First-principles data

r²SCAN run on CaLa2YRh (P4/mmm) finished: number of interstitial electrons per formula unit = 0.09
r²SCAN+rVV10 shifted to the HSE06 gap run on Gd(OH)2I (P21/m) finished: zero-frequency electronic refractive index = 2.03, high-frequency relative permittivity = 4.13, n at 589 nm = 2.08, long-wavelength birefringence = 0.092, refractive-index anisotropy at 589 nm = 0.098, Abbe value = 29